Simulation summary

gaseous NiCl2(tmeda), name: dichloro(tetramethylethylenediamine)nickel by ωB97X-D3(BJ) → vibrational zero-point energy 6.313 eV
a 6-layer stack of WS2 in AbA BcB CaC BcB CaC BcB stacking, sites lettered from the bottom, anions in capitals by HSE06 on r2SCAN+rVV10 geometries (remark: not checked against measurements) → projected weight of the highest-energy valence band state on layer 6 from the bottom 4 %, E_CBM(K) − E_vac (top side) -3.847 eV, wavefunction weight on layer 1 from the bottom at the conduction band edge Ec 100 %, wavefunction weight on layer 2 from the bottom at the conduction band edge Ec 0.00 %, wavefunction weight on layer 3 from the bottom at the conduction band edge Ec 0.00 %, wavefunction weight on layer 4 from the bottom at the conduction band edge Ec 0.00 %
FeF3(01-12) at its fivefold site, reaction Fe* + 3 F* + 2 HCl(g) → Fe vacancy + FeFCl2(g) + 2 HF(g) at a top Fe atom (originally bonded to 5 F), 1.33 nm² cell by r2SCAN+rVV10 (remark: this method missed its lab check on which materials etch) → overall reaction energy, normalised to the number of atoms removed 4.25 eV
amorphous indium gallium zinc oxide with an atomic ratio of In:Ga:Zn = 1:4:1, In atom (bonded to 6 O at 2.16 to 2.47 Å), quenched structure 4, no defects by r2SCAN with semicore states (remark: such values missed their lab check, which had only other elements; a learned potential made the glass) → ¹¹⁵In quadrupolar coupling constant C_Q 278 MHz
initially bare Al(111), then modified (added F: 1.2 per nm²), recoil ejection of AlF from the surface, kick along the outward normal to the group AlF as a whole, which has 6 Al-Al bonds to the surface and whose Al lies 1.69 Å below the highest atom, 0.83 nm² cell at 0 K, one trajectory after a recoil of 2.57 eV by r2SCAN molecular dynamics → ΔE_pot(t = 16.17 fs) 0.12 eV, ΔE_pot(t = 33.45 fs) 0.53 eV, ΔE_pot(t = 52.62 fs) 1.14 eV, ΔE_pot(t = 75.51 fs) 1.74 eV, ΔE_pot(t = 108.2 fs) 2.08 eV, ΔE_pot(t = 157.23 fs) 2.25 eV
amorphous oxide of In and Ga in the atomic ratio 2:1, O atom (bonded to 4 In at 2.11 to 2.28 Å), quenched structure 6, no defects by r2SCAN with semicore states (remark: such values missed their lab check; a learned potential made the glass; the sign means little, as η is near 1) → ¹⁷O quadrupole coupling C_Q (eQV_zz/h) 1.98 MHz
amorphous oxide of In and Zn in the atomic ratio 1:1, In atom (neighbours O at 2.09, 2.11, 2.22, 2.25, 2.27 and 2.47 Å; nearest metal Zn at 3.12 Å; 3.2 Å from the defect) at interstitial H (charge +1; as a hydroxyl; nearest metals In at 2.6 Å, Zn at 2.6 Å, In at 2.6 Å, In at 2.7 Å and In at 3.2 Å) by HSE06 on r2SCAN geometries (remark: such values missed their lab check, which had only other elements; a learned potential made the glass) → ¹¹⁵In quadrupolar coupling constant C_Q 317 MHz, electric-field-gradient (EFG) asymmetry η 0.86
monolayer of MoS2, then modified (S replaced by 2 O: 11.5 per nm²), recoil ejection of MoO4 from the surface, kick along the outward normal to the group MoO4 as a whole with ligands that it shared with its neighbours, which has 2 Mo-O and 3 O-Mo bonds to the surface and whose Mo lies 1.85 Å below the highest atom, 1.40 nm² cell at 0 K, one trajectory after a recoil of 24.06 eV, the departing fragment being the kicked atoms with any ligands that hung on them, less any that have broken away by r2SCAN molecular dynamics → fragment magnetic moment from atomic-sphere integration, t = 9.73 fs 0.00 Bohr magnetons, fragment magnetic moment from atomic-sphere integration, t = 20.14 fs 0.00 Bohr magnetons, fragment magnetic moment from atomic-sphere integration, t = 30.7 fs 0.00 Bohr magnetons, fragment magnetic moment from atomic-sphere integration, t = 42.78 fs 0.00 Bohr magnetons, fragment magnetic moment from atomic-sphere integration, t = 57.12 fs 0.00 Bohr magnetons, fragment magnetic moment from atomic-sphere integration, t = 69.76 fs 0.00 Bohr magnetons
diamond cubic silicon (space group Fd-3m), substitutional Ge paired with a Si interstitial (Ge(Si)–Si(i)), net magnetization 0 μB (q = +2), 1 μB (q = +1) by r2SCAN meta-GGA (remark: one charge is never the lowest (negative U); such energies were too low in their lab check) → vertical photoionization energy for electron emission from charge state +1 0.69 eV, vertical photoluminescence energy for hole capture at charge +1 0.08 eV
orthorhombic Mo2C (dimolybdenum carbide) (space group Pbcn), Ga at the Mo position (Ga(Mo)) by r2SCAN meta-GGA (remark: not checked against measurements) → dissolution energy of Ga with elemental bulk Ga and Mo as reference states 1.74 eV
amorphous In-Ga oxide (In:Ga = 1:5), O atom (neighbours Ga at 1.86 Å (which has 4 O), Ga at 1.87 Å (5 O), Ga at 2.09 Å (5 O)), defect-free, quenched sample 3 by r2SCAN meta-GGA (remark: not checked against measurements; a learned potential made the glass) → initial-state O 1s binding energy relative to the average for oxygen in the defect-free film -0.05 eV
gaseous GeH(OMe)3, name: trimethoxygermane by binary-encounter-Bethe (BEB) theory on G0W0 levels//ωB97X-D3(BJ) (remark: not checked against measurements) → Maxwellian-averaged ionization rate coefficient at an electron temperature of 2 eV 2.6e-16 m³/s, Maxwellian-averaged ionization rate coefficient at an electron temperature of 3 eV 2.5e-15 m³/s, Maxwellian-averaged ionization rate coefficient at an electron temperature of 5 eV 1.9e-14 m³/s, Maxwellian-averaged ionization rate coefficient at an electron temperature of 10 eV 1.1e-13 m³/s
MgO(100) (clean surface), F atom (bonded to C; F-C 1.31 Å; one of 2 alike) of intact adsorbed hexafluorobutadiene, adsorption density 0.71 nm⁻² by r2SCAN on r2SCAN+rVV10 geometries (remark: at best metastable, as a reacted form is lower) → Bader charge on F in the ground state -0.65 e, atoms-in-molecules (AIM) charge on F with the core vacancy present and its charge counted 0.08 e, change in adsorbate Bader electron population from the ground state to the core-hole state (overestimates electron transfer) 0.13, difference between the highest and lowest initial-state F 1s shifts of like atoms 0.06 eV
amorphous HfO2 with a surface OH density of 6.7 nm⁻², surface Hf atom (bonded to 6 O, and to O of the adsorbate; 3.3 Å below the adsorbate-free surface's top heavy atom; one of 2 alike) beside intact adsorbed Ti(OMe)4, adsorption density 0.84 nm⁻² by HSE06 ΔSCF on r2SCAN+rVV10 geometries (remark: its lab check passed, but had no case like this; one small patch, and a learned potential made the glass; a bond of the surface opens; less sure for a transition metal in a compound) → XPS chemical shift of Hf 4f7/2 from the substrate component -0.01 eV
the reaction Ni(iPr-amd)* → Ni* + iPr-amd* on Al-terminated Ni2Al3(10-11), iPr-amd: N,N'-diisopropylacetamidinate by optB88-vdW//rev-vdW-DF2 (remark: this method puts whole depositions too far uphill) → reaction energy with each species adsorbed separately -0.18 eV
hexagonal Ta5N6 (space group P63/mcm), Co at the Ta position (Co(Ta)), energetically preferred site among the inequivalent ones by r2SCAN meta-GGA (remark: not checked against measurements; the ideal crystal is unstable in this method) → dissolution energy of Co with elemental bulk Co and Ta as reference states 0.90 eV
zero-bias junction of FE Hf0.5Zr0.5O2(001) (Pca2_1) with O-terminated RuO2(100) on both sides, 8 cation planes thick, ordered alloy, rutile RuO2 strained to fit the film, abrupt single-domain model, polarization counted from cubic fluorite, with 1/2 N added for each outermost cation at its top interface, polarized toward the top interface by PBEsol with a finer k-mesh on r2SCAN+rVV10 geometries (remark: not checked against measurements; an energy is sensitive to spin; the reference film became distorted at an interface; includes any change in the interface's reconstruction) → energy change on adding nitrogen to the stoichiometric interface from N2 at 0 K, no correction applied 1.24 eV per N added
GeSe in the amorphous state, reaction Ge-Ge + H2S → Ge-SH + H-Ge of one molecule with one Ge-Ge bond, for one 2.72 Å bond taken as typical, between an attacked Ge with 2 Se and 1 Ge nearest neighbours and a leaving Ge with 2 Se and 2 Ge at 114°, 115° and 127° to the bond by PBE0-D3(BJ) on r2SCAN+rVV10 geometries (remark: a learned potential made the glass) → calculated Eg(Γ) before the molecule arrives 1.99 eV, calculated supercell band gap at Γ with the unreacted molecule nearby 2.04 eV, calculated electronic gap of the cell at k = 0 in the transition state (TS) 2.02 eV, calculated zone-center band gap of the reacted supercell 2.08 eV
orthorhombic HfSi2 (hafnium disilicide) (space group Cmcm), unsupported nanowire of diameter 0.47 nm with its axis along [100], made, modeled as a periodic HfSi3 cell of 4 atoms by r2SCAN meta-GGA → broken-bond fraction of the ideal bulk-truncated structure (bulk bonds ≤ 3.23 Å) 53 %, proportion of under-coordinated atoms in the unrelaxed, as-cut geometry 100 %
hexagonal ZnO (zinc(II) oxide) (space group P63mc), interstitial Cu at the threading screw (c-type) dislocation, b = [0001], line direction [0001], lowest-energy core found, one defect every 10.4 Å along the line by r2SCAN meta-GGA (remark: this method missed its lab check in Si) → binding energy to the dislocation (positive = attractive) at a Fermi level 0.1 eV above the VBM 2.79 eV, binding energy to the dislocation (positive = attractive) at a Fermi level 1.17 eV above the VBM 2.66 eV
the transition state of the gas-phase oxidative addition Ru(cymene) + CH3OH → RuH(cymene)(CH3O), triplet path; cymene: p-cymene by ωB97X-D3(BJ) → imaginary frequency magnitude 1304 1/cm, Hirshfeld fragment charge (first reactant) 0.16 e, total spin population on the atoms of the first reactant 1.63
N on Si's site near the interface of pseudomorphic Si0.75Ge0.25 on Si(001), 7.9 Å into Si0.75Ge0.25 from interface no. 1, site having 1 Ge and 3 Si atoms as bonding partners by TASK (remark: one site in one model; one charge is only metastable; the same calculation in HSE06 missed its lab check) → (+1/0) charge transition level above the VBM of Si0.75Ge0.25 -0.17 eV
CuInP2S6-type CuScP2Se6 monolayer, P↑, relaxed from a polar initial configuration by PBEsol with spin-orbit coupling (remark: not checked against measurements; another form is lower than the polar one) → vacuum-aligned VBM at Γ (upper-side vacuum) -5.465 eV, E_CBM(K) − E_vac (top side) -4.160 eV
hydroxylated Al2O3(0001) of the α phase, with 15.3 bridging OH groups per nm², reaction O-H* + O-Zr(NEtMe)3* → (O)2Zr(NEtMe)2* + HNEtMe (later ligand exchange; following O-H* + Zr(NEtMe)4 → O-Zr(NEtMe)3* + HNEtMe; the grafted Zr is bonded to one O and two OH of the surface), lateral cell size 1.37 nm² by RPBE//r2SCAN+rVV10 (remark: not checked against measurements) → energy of the separated products relative to the initial state -0.67 eV, reaction energy to separated products at the most favourable site found -1.06 eV, reaction energy to the adsorbed products, before desorption -0.25 eV, energy change on desorption of the product molecule (adsorbed → gas) -0.42 eV
supported Co_4 cluster on bare m-ZrO2(-111), lowest-lying isomer found, unreacted with the support by rev-vdW-DF2 (remark: the same calculation in r2SCAN+rVV10 missed its lab check) → excess energy per atom relative to the bulk metal 1.90 eV, Eb = (E_slab + n E_atom − E_cluster/slab)/n 3.27 eV, fragmentation energy into adsorbed clusters of 2 and 2 atoms 2.20 eV
amorphous indium gallium zinc oxide with an atomic ratio of In:Ga:Zn = 3:2:1, In atom (neighbours O at 2.02, 2.07, 2.18, 2.22, 2.30 and 2.50 Å; nearest metal In at 3.00 Å), quenched structure 5, no defects by r2SCAN ΔSCF (remark: not checked against measurements; a learned potential made the glass) → ΔBE(In 3d) relative to the In mean in the defect-free film -0.10 eV
low quartz (silicon dioxide), Ir at the Si position (Ir(Si)), charge -2, spin 1/2, about C1 symmetry, nucleus: O with 1 Si at 1.58 Å and 1 Ir at 1.99 Å, 1.99 Å from the atom with the most spin by DD-PBE0 on HSE06 geometries → Fermi contact hyperfine coupling a_iso of ¹⁷O 1.13 MHz, ¹⁷O dipolar hyperfine coupling T (A∥ = a_iso + 2T) -12.6 MHz, nuclear quadrupole coupling constant of ¹⁷O 5.07 MHz, site spin magnetisation (Voronoi-cell integration) 0.070 electrons
gaseous As(NEtMe)2(OH), name: bis(ethylmethylamino)(hydroxy)arsine by G0W0@ωB97X-D3(BJ)//ωB97X-D3(BJ) → electron binding energy of occupied level 7, numbered downward from the highest with degenerate levels taken together 12.6 eV, electron binding energy of occupied level 8, numbered downward from the highest with degenerate levels taken together 13.1 eV, electron binding energy of occupied level 9, numbered downward from the highest with degenerate levels taken together 13.6 eV, electron binding energy of occupied level 10, numbered downward from the highest with degenerate levels taken together 14.0 eV, electron binding energy of occupied level 11, numbered downward from the highest with degenerate levels taken together 14.7 eV, electron binding energy of occupied level 12, numbered downward from the highest with degenerate levels taken together 15.0 eV
corundum-type gallium(III) oxide, La at the Ga position (La(Ga)), RTA at T = 300 K, 1×10²⁰ cm⁻³ neutral defects, La displaced from the lattice site after relaxation by PBEsol (partly with r2SCAN force constants) + T-matrix and Boltzmann transport (remark: the same calculation in r2SCAN missed its lab check; the change in the bonds probably reaches beyond the atoms calculated) → ν at 50% cumulative κL 2.3 THz, phonon mean free path (MFP) at which cumulative κ reaches 50% of the total 55 nm
an extra Ti atom in hydrogenated amorphous silicon nitride (SiN:H) with 20% H, charge +1, Fermi level at mid-gap, mean over cells' lowest sites by r2SCAN+rVV10 on r2SCAN geometries (remark: not checked against measurements; the glass is a bond-switching model) → solution energy relative to bulk Ti -0.68 eV, solution energy relative to an isolated Ti atom -5.56 eV
phosphorus substituting for silicon with added hydrogen close to the interface between Si4O5N2 and Si(001), z = 3.5 Å into Si, with z = 0 at interface 1 by TASK (remark: one site in one model; one charge is only metastable; its depth differs with its charge; the same calculation in HSE06 missed its lab check) → Et − Ev (+1/0), Si -0.44 eV
HfZrO4 (space group Pc), W on Hf's site, polar orthorhombic phase, Hf and Zr in alternate (001) planes, charge -2, spin 1, about C1 symmetry, nucleus: W with 6 O at 2.07 to 2.28 Å and 1 Zr at 2.87 Å, part of the defect and with the most spin by DD-PBE0 on HSE06 geometries (remark: transition-metal guests' couplings missed their lab check; this charge is never the stable one; much of the isotropic part may be the PAW potential's error; the PAW potential made test molecules' isotropic parts too large; the orbital term is left out, and may be large; the isotropic part lacks core polarization) → ¹⁸³W isotropic hyperfine coupling constant -168 MHz